Calculated properties

Calculations on LiNbO3-type ZnSnO3 with rigid-ion Morse (force field) yield an energy per atom referenced to the R32 structure of -64.14 meV/atom.